Calculated properties

Compound	Space group	System	Theory	Remark	Result
interstitial B inside the layer of free-standing monolayer InSe	-	-	HSE06	the same atoms are lower as another defect; not checked against measurements	ΔHf for q = 0 with α-B as the reservoir 3.86 eV
monoclinic ZrO2	P21/c	C on O's site next to Mg on Zr's site, charge -2, at a 3-fold site of O, C1 symmetry, atom: the defect's C, with 1 O and 3 Zr as neighbours	r2SCAN	-	Einstein frequency along the stiffest axis (all other atoms fixed) 744 1/cm; ν̃_E (intermediate-stiffness axis, all other atoms fixed) 480 1/cm; single-atom vibrational frequency in the softest direction with all other atoms frozen 450 1/cm
a shorted capacitor of polar (Pca21) Hf0.5Zr0.5O2 (001) between Mo(110) electrodes	-	8 cation planes thick, ordered alloy, bcc Mo strained to fit the film, abrupt single-domain model, polarization counted from cubic fluorite, with La in place of all the outermost cations and 1/2 O removed for each outermost cation at its top interface, polarized toward the top interface	r²SCAN+rVV10	not checked against measurements	Φn(top interface) − Φn(stoichiometric top interface) -0.01 eV
hafnon (HfO4Si)	-	Al on the Si site (Al_Si)	HSE06	-	nearest-neighbor Al-O distance (charge state +1) 1.68 Å; aluminum displacement from the lattice site in the +1 charge state 0.21 Å
hydroxylated (001) surface of monoclinic HfO2 with 7.6 bridging OH groups per nm²	-	surface Hf atom (bonded to 6 O, and to N of the adsorbate; 1.1 Å below the adsorbate-free surface's top heavy atom) beside reacted Sn(NMe2)4 (turned into C8H25N4Sn (with H from the slab, on Hf and O)), coverage 0.95 per nm²	r²SCAN+rVV10	other products may be lower	shortest Hf-O bond distance 2.03 Å; length of the longest hafnium–oxygen bond 2.23 Å; surface–adsorbate Hf–N bond length 2.44 Å
cleavage of the Ge–O bond by aqueous OH⁻ in the Ge(OH)3-OGe(OH)3 cluster model of GeO2	-	1 further explicit water, etchant at 1 mol/L, associative path	ωB97M-V/C-PCM//B3LYP-D4	this method missed its lab check; the change with temperature is unreliable; with so few waters the barrier may be far off	per-bond log10 TST rate (rate in s⁻¹) for 1 M etchant at T = 80 °C 7.1
glassy GeSe2	-	one CO molecule, at one cell's lowest site, centred 3.63 Å from the nearest atom of the undisturbed glass, closest contact C to Se 3.45 Å, at rest	r²SCAN+rVV10	a learned potential made the glass	molecular Bader charge -0.05 e; intramolecular bond distance 1.138 Å; maximum host-atom displacement 0.12 Å; strain energy of the glass network 0.01 eV
the gas-phase ligand exchange MoH2Cl3 + AlH3 → MoH3Cl2 + AlH2Cl	-	-	ωB97X-D3(BJ)	-	length of the newly formed Mo–H bond in the first product 1.65 Å; Mayer's bond order for the new molybdenum-hydrogen bond in the first-listed product 0.95; q_Hirshfeld(Mo) in product 1 0.53 e; d(Al–Cl) of the new bond in the second product 2.10 Å; Mayer bond order (MBO) of the newly formed Al–Cl bond in the second product 1.18; net charge on Al in the second product from Hirshfeld population analysis 0.52 e
Mo	Im-3m	periodically ordered alloy containing 1 Ge_Mo per 16 Mo lattice sites, neutral Mo15Ge cell of symmetry Pm-3m, in tension along [100], other stresses relaxed	r2SCAN	-	lateral strain ε_lat normal to the plane containing the load axis and [010] at 15% longitudinal tensile strain -4.6 %; lateral strain ε_lat normal to the plane containing the load axis and [010] at 17.5% longitudinal tensile strain -5.8 %
cyclo-C(CH2CH3)(O)CHCHCHCH adsorbed on Ir(100)	-	-	RPBE//rev-vdW-DF2	the same calculation in rev-vdW-DF2 missed its lab check	E_form (ref. CH4(g), H2O(g), H2(g)) 7.80 eV
gallium- and lanthanum-codoped wurtzite AlN, with 12.5% and 12.5% of cation sites occupied, respectively	-	stress-free, one quasi-random Al36Ga6La6N48 cell, uniform polarization reversal through the layered hexagonal structure	PBEsol	not checked against measurements	ferroelectric switching energy barrier 264.6 meV per formula unit; E_reversed − E_initial (dopants fixed in place) 2.6 meV per formula unit; half the switched polarization along c 124.5 μC/cm²
Hf0.5Zr0.5O2 in the tetragonal P42/nmc phase with 12.5% scandium and 6.25% molybdenum substitution on the cation sublattice	-	stress-free, one quasi-random Hf13Zr13Sc4Mo2O64 cell	r²SCAN+rVV10	not checked against measurements	average high-frequency dielectric constant ε∞ 5.03
amorphous Ga-Zn oxide (Ga:Zn = 1:2)	-	O atom (bonded to 1 Ga and 2 Zn; 2.84 Å from the defect) at an O vacancy holding one H (charge +1; as H on metal; the missing O was bonded to 2 Ga and 1 Zn; nearest metals Ga at 2.1 Å, Zn at 2.3 Å, Ga at 2.4 Å, Ga at 3.0 Å and Zn at 3.2 Å)	r2SCAN	such values missed their lab check; a learned potential made the glass; includes a lasting rearrangement of the glass	oxygen-17 quadrupolar coupling C_Q 4.40 MHz; electric field gradient asymmetry parameter 0.20
amorphous Ga-Zn oxide (Ga:Zn = 2:1)	-	O atom (bonded to 2 Ga and 1 Zn; 3.63 Å from the defect) at interstitial H (charge -1; as a hydroxyl; nearest metals Ga at 2.3 Å, Zn at 2.5 Å, Ga at 2.7 Å, Zn at 2.8 Å and Ga at 2.9 Å)	r2SCAN	not checked against measurements; a learned potential made the glass; metals trap two of the electrons; without the cell's charged background, about 0.2 eV higher per unit of positive charge; with the core hole its sign may differ	initial-state ΔBE(O 1s) vs. the O mean in the defect-free film -0.37 eV; ΔEB(O 1s, initial state) with respect to the same site in the defect-free cell -0.27 eV
amorphous In-Zn oxide (In:Zn = 1:2)	-	O atom (neighbours Zn at 1.96 Å (which has 4 O), Zn at 2.03 Å (4 O), Zn at 2.05 Å (4 O), Zn at 2.24 Å (5 O)), defect-free, quenched sample 2, 1 eV broadening, energy scale calibrated to ZnO's measured peak	r²SCAN with half a core hole	such values missed their lab check; a learned potential made the glass	O K-edge XANES onset energy at σ = 0.25 Mb 531.34 eV; absorption-weighted mean photon energy ⟨E⟩ at the O K edge from 528 to 548 eV 538.32 eV; photon energy of the 1st of 2 absorption maxima at the oxygen K edge 533.5 eV; position of the 2nd of 2 oxygen K-edge absorption peaks 538.4 eV
Cu2O(111) (clean surface)	-	B atom (in B2H6; bonded to 3 H, and to O of the surface) of reacted B2H6 (rearranged), coverage 0.81 per nm²	r²SCAN on r²SCAN+rVV10 geometries	another termination may be more stable; the surface is metastable, as it has a lower form; includes a rearrangement of the slab; other products may be lower; less sure, as electrons probably drifted into a level that the hole pulls down	Bader charge on core-ionised B, counting the hole's positive charge 0.45 e; ΔN_Bader of the adsorbate (core-hole state minus ground state, overestimates charge transfer) 0.54
ScCp3 adsorbed on Al/Sc-terminated Al3Sc(111) precovered with 15.3 Al per nm²	-	2.03 nm² cell	rev-vdW-DF2	this method missed its lab check on clean surfaces; the surface itself rearranges	binding energy to the surface (negative if bound) -1.12 eV; change in E_ads with respect to the pristine surface (positive = less strongly bound) 0.36 eV
clean Al(111)	-	O atom (bonded to 3 Al of the surface) of reacted NO (split into N (on Al) and O (on Al)), coverage 0.91 per nm²	RPBE ΔSCF on r²SCAN+rVV10 geometries	not checked against measurements; other products may be lower	O 1s BE shift from O with 2 bonded H neighbors in H2O vapor (WF of the adsorbate-free surface added) -5.05 eV
otherwise hydrogen-terminated diamond(111)	-	reaction H2O(g) → OH* + H* (dissociative adsorption) at two neighbouring top atoms (bare C and bare C), 0.88 nm² cell	RPBE//r²SCAN+rVV10	not checked against measurements; a structure isn't fully relaxed; its electronic state is in doubt	precursor-state adsorption energy before reaction (negative = bound) -0.08 eV; overall reaction energy, from the separated reactants to the product -2.70 eV
reaction Al(iPr-amd)(CH3)* → Al(CH3)* + iPr-amd* on Al/Cu-terminated θ-CuAl2(101)	-	iPr-amd: N,N'-diisopropylacetamidinate	harmonic transition-state theory on optB88-vdW//rev-vdW-DF2	the same calculation in rev-vdW-DF2 missed its lab check on barriers; the surface itself rearranges	log10 k_fwd (s⁻¹) at 200 °C -1.4; log10 k_fwd (s⁻¹) at 300 °C 0.9; log10 k_fwd (s⁻¹) at 400 °C 2.6; log10 of the backward rate constant in site⁻¹ s⁻¹ at 300 °C and unit coverages 3.8
dissociative ionization of gas-phase Mn(OH)(Me-amd) via e⁻ + Mn(OH)(Me-amd) → Mn(OH) + Me-amd⁺ (rearranged isomer) + 2 e⁻	-	Me-amd: N,N'-dimethylacetamidinato	PBE0-D3(BJ)//ωB97X-D3(BJ)	not checked against measurements	0 K thermochemical limit for the reaction 11.90 eV
cyclo[CCCCHCHCH]* on Si/Ti-terminated Ti5Si3(0001)	-	-	rev-vdW-DF2	this method missed its lab check; the program warned about an electronic state	ΔEf [CH4(g)/H2(g) reference] 5.33 eV
oxidation of the Si-Si bond in the silicon cluster model SiH2(OH)-SiH3 by H2SO5 in aqueous solution	-	3 further explicit waters, etchant at 1 mol/L, its parts already together, multistep oxidation	PBE0-D3(BJ)/SMD//B3LYP-D4	this method missed its lab check	Gibbs free energy of activation ΔG‡ at 25 °C for the greatest climb from the reactants or any previously reached minimum 71.8 kJ/mol; common logarithm of the transition-state theory (TST) rate per bond per second with 1 molar pre-associated etchant at 25 °C 0.2
B6Nb5	Cmmm	with the a axis shorter than b	RPBE + Boltzmann transport	the same calculation in r2SCAN missed its lab check	a-axis phonon-limited resistivity at 295 K 11.4 μΩ·cm; phonon-limited electrical resistivity along b at 295 K 12.7 μΩ·cm; electrical resistivity due to phonon scattering at 295 K, current along c 14.5 μΩ·cm; phonon-limited electrical resistivity at 295 K, averaged over directions 12.8 μΩ·cm
gas-phase proton-transfer reaction Ta(OH)3Cl2 + H2O → Ta(OH)4Cl + HCl	-	-	ωB97X-D3(BJ)	-	length of the newly formed Ta–O bond in the first product 1.90 Å; Mayer's bond order for the new tantalum-oxygen bond in the first-listed product 1.17; q_Hirshfeld(Ta) in product 1 0.84 e; d(H–Cl) of the new bond in the second product 1.28 Å; Mayer bond order (MBO) of the newly formed H–Cl bond in the second product 0.99
glassy Si2N2O	-	reaction Si-N + HCl → Si-Cl + H-N of one molecule with one Si-N bond, at one 1.87 Å bond picked for a low product, with the attacked Si bonded to 1 O and 3 N, and the leaving N to 3 Si at angles of 89° and 153° to the bond	transition-state theory on r²SCAN+rVV10	not checked against measurements; a learned potential made the glass; no tunnelling or back reaction	log₁₀(k0/s⁻¹) at 900 °C, with the zero-point term absorbed into the prefactor k0 12.9
α-cristobalite SiO2(101) with 4.9 single silanols per nm²	-	C atom (in C6H6N; bonded to H and 2 C; one of 5 alike) of the adsorbed product of the step OH* + aniline → NHPh* + H2O, coverage 0.61 per nm²	HSE06 ΔSCF on r²SCAN+rVV10 geometries	not checked against measurements; the product may have lower forms	core-level C 1s binding-energy shift (relative to C bonded to H and 2 C in gaseous aniline, C-C 1.39 to 1.40 Å) 0.05 eV
zinc-blende GeSi	F-43m	interstitial P, ordered model, charge -1	r²SCAN + T-matrix	not checked against measurements; the real, disordered material conducts heat much less well	lowest-lying phonon scattering resonance frequency, phase-shift derived, sharp or broad 1.3 THz
gas-phase insertion pathway from MoOCl3 + SiF2 to MoO(SiClF2)Cl2	-	-	r²SCAN-D4//ωB97X-D3(BJ)	the same calculation in ωB97M-V missed its lab check on transition metals' reaction enthalpies	H(products) − H(reactants) at 298 K -175.9 kJ/mol
AlN	-	N vacancy adjacent to Ga on the Al site (V_N–Ga_Al), charge +3, atom: N with 1 Ga at 1.86 Å and 3 Al at 1.89 to 1.93 Å, 1.9 Å from the defect	HSE06 ΔSCF on r²SCAN geometries	such values missed their lab check	N 1s XPS chemical shift relative to the defect-free host 1.75 eV
amorphous Ga-Zn-O with Ga:Zn = 5:1	-	O atom (bonded to 3 Ga; 3.14 Å from the defect) at an O vacancy (charge +2; the missing O was bonded to 2 Ga and 1 Zn; nearest metals Ga at 2.1 Å, Ga at 2.5 Å, Zn at 2.6 Å, Ga at 2.9 Å and Ga at 3.3 Å)	r2SCAN	not checked against measurements; a learned potential made the glass; includes a lasting rearrangement of the glass; without the cell's charged background, about 0.2 eV higher per unit of positive charge; with the core hole its sign may differ	initial-state ΔBE(O 1s) vs. the O mean in the defect-free film -0.39 eV; ΔEB(O 1s, initial state) with respect to the same site in the defect-free cell -0.07 eV
ligand redistribution Al(C2H5)F2(g) + Zn(C2H5)2(g) → Al(C2H5)2F(g) + Zn(C2H5)F(g)	-	-	PW6B95-D3(BJ) on a saddle from the learned potential OrbMol-v2	not checked against measurements; DFT didn't confirm this saddle	saddle-point electronic energy relative to the reactant asymptote on the singlet PES (step 1 of 2) -19.4 kJ/mol